First-principles data

AuGa (space group Pnma) by DFT-PBEsol -> calculated bandgap energy 0.0 eV [measured: band gap = 0 eV (B31, a metal, no gap)]